First-principles data

Compound  System  Functional  Remark  Result
rearranged form of bare β-Ga2O3(010), then modified (O replaced by 2 Cl: 0.7 per nm²)  recoil ejection of Cl from the surface, kick along the outward normal to the Cl atom, which has 2 Cl-Ga bonds to the surface and is outermost, 1.37 nm² cell at 0 K, one trajectory after a recoil of 5.854 eV  r2SCAN molecular dynamics  -  magnetic moment within the Cl's atomic spheres (at 98.21 fs) 0.32 μB
an O vacancy near the interface of Al2O3 on Al0.25Ga0.75N(0001)  3.1 Å into the amorphous Al2O3 from interface 1, the Ga face, (0001), of Al0.25Ga0.75N against Al2O3, at a site bonded to 3 Al  TASK  one site in one model; not converged with the cell's size; a lower structure may be missing; the same calculation in HSE06 missed its lab check  effective correlation energy U (charge +1) -0.95 eV
OH/H-terminated Ge(100)-(2×1) (one of each per dimer, all OH on the same side of the dimer row)  I atom (bonded to Ge of the surface) of reacted SiH2I2 (split into H3IO2Si (with H2O2 from the slab, with no bond to the surface), H (on Ge) and I (on Ge)), coverage 0.78 per nm²  PBEsol ΔSCF on r2SCAN+rVV10 geometries  its lab check passed, but had no case like this; other products may be lower  core-level I 3d5/2 binding energy (from the vacuum level of the adsorbate-free surface, calibrated to one measured line) 624.32 eV
initially bare Ta(110), after adsorbing 19.6 O per nm²  reaction O(g) → O(surface), 0.92 nm² cell  RPBE//r2SCAN+rVV10  r2SCAN+rVV10 missed its lab check; a rebuilt layer, which a real surface needn't reach  mean reaction energy (from zero up to this coverage) -6.90 eV